{"formula": "GeHCl2 → GeHCl + Cl (gas phase)", "xc": "B2GP-PLYP-D3(BJ)//ωB97X-D3(BJ)", "remark": "not checked against measurements", "bond dissociation energy at 0 K [eV]": 2.57}